| compound | symmetry | system | method | result |
|---|---|---|---|---|
| GaN (gallium(III) nitride) | - | Ru at the Ga position, charge +2, spin 1/2, about Cs symmetry, nucleus: N with 1 Ru at 1.93 Å and 3 Ga at 2.02 to 2.03 Å, 1.93 Å from the atom with the most spin | PBEsol on HSE06 geometries | isotropic ¹⁴N hfcc 0.68 MHz; dipolar hyperfine coupling T of ¹⁴N (A∥ = A_iso + 2T) 3.62 MHz; CQ(¹⁴N) 1.31 MHz; net unpaired spin inside the atomic Voronoi polyhedron 0.068 electrons |
| AlN (aluminium nitride) | - | defect pair of Zn at the Al position and a vacant Al site, charge -1, spin 3/2, about Cs symmetry, nucleus: N with 3 Al at 1.84 Å, 3.24 Å from the atom with the most spin | DD-PBE0 on HSE06 geometries | isotropic ¹⁴N hfcc 9.08 MHz; dipolar hyperfine coupling T of ¹⁴N (A∥ = A_iso + 2T) 5.28 MHz; CQ(¹⁴N) 1.94 MHz; net unpaired spin inside the atomic Voronoi polyhedron 0.336 electrons |
| β-trisilicon tetranitride | - | defect pair of C at the Si position and Hf at the Si position, charge -3, spin 1/2, about C1 symmetry, nucleus: N with 1 C at 1.38 Å, 1 Si at 1.70 Å and 1 Hf at 2.03 Å, 1.38 Å from the atom with the most spin | PBEsol on HSE06 geometries | isotropic ¹⁴N hfcc -2.42 MHz; dipolar hyperfine coupling T of ¹⁴N (A∥ = A_iso + 2T) 5.07 MHz; CQ(¹⁴N) 1.93 MHz; net unpaired spin inside the atomic Voronoi polyhedron 0.131 electrons |
| h-BN | P63/mmc | Be on B's site next to Be on B's site, at the measured lattice, charge -1, spin 1/2, about C2 symmetry, nucleus: N with 3 B at 1.43 to 1.47 Å, 2.44 Å from the atom with the most spin, mean of 2 alike | DD-PBE0 on HSE06 geometries | isotropic ¹⁴N hfcc 3.28 MHz; dipolar hyperfine coupling T of ¹⁴N (A∥ = A_iso + 2T) 1.94 MHz; net unpaired spin inside the atomic Voronoi polyhedron 0.033 electrons |